Formula  Space group  Case  Method  Strain energy [meV/atom]  Shear component of the stress tensor [GPa]
tetragonal PtS (platinum(II) sulfide)  P4_2/mmc  sheared by +0.75% between the [110] and [001] axes  r2SCAN meta-GGA  0.095  0.217